First-principles data

| crystal | space group | system | method | remark | surface energy σ [J/m^2] |
|---|---|---|---|---|---|
| Mn2CoNi(1 0 0) surface | I-4m2 | film thickness 3.5 Å | MEAM (force field) | - | 1.78 |
| Nb2Co3Cu(0 1 0) surface | Ama2 | film thickness 12.3 Å | MACE-MPA-0 (machine-learned potential) | - | 2.19 |
| CdSn2As2(11-20) surface | R-3m | film thickness 8.1 Å | DFT (r2SCAN) | - | 0.52 |
| MgCdS2(11-20) surface | R3m | film thickness 10.2 Å | SevenNet-0 (machine-learned potential) | - | 0.49 |
| Ca2PtAu(0 1 0) surface | Amm2 | film thickness 3.9 Å | hybrid DFT (HSE06) | doubtful: it includes the strain energy of another functional's geometry | 0.80 |
| LaRhPdIn2(1 0 0) surface | P4/nmm | film thickness 4.5 Å | DFT (PBEsol) | - | 0.89 |
| tetragonal CsAgCl2(1 0 0) surface | - | film thickness 5.0 Å | HSEsol | doubtful: it includes the strain energy of another functional's geometry | 0.17 |
| ScPt2In(1 1 0) surface | P4/mmm | film thickness 12.1 Å | PET-MAD-S 1.6 (machine-learned potential) | - | 1.02 |
| Ti2Nb3Ru5(1 0 0) surface | C2/m | film thickness 19.4 Å | HSEsol | doubtful: it includes the strain energy of another functional's geometry | 2.66 |
| ZrAsS(1 0 0) surface | Immm | film thickness 8.9 Å | DFT (PBEsol) | - | 1.30 |
| CsRbPdSe2(0 1 0) surface | Imm2 | film thickness 19.0 Å | DFT (r2SCAN) | - | 0.43 |
| YRhIn(10-10) surface | P-62m | film thickness 6.4 Å | DFT (LDA) | doubtful: it includes the strain energy of another functional's geometry | 1.59 |
| Ti5Ru3 | P4/mmm | (110) surface, 4.3 Å film | r2SCAN+SOC | doubtful: it includes the strain energy of another functional's geometry | 2.33 |
| RuZn2Si(10-10) surface | P63/mmc | film thickness 10.3 Å | DFT (PBEsol) | - | 2.05 |
| MgAs2O6(11-20) surface | P-31m | film thickness 7.2 Å | DFT (LDA) | doubtful: it includes the strain energy of another functional's geometry | 1.74 |
| Hf4O(0 1 0) surface | Fdd2 | film thickness 13.9 Å | HISS | doubtful: it includes the strain energy of another functional's geometry | 2.82 |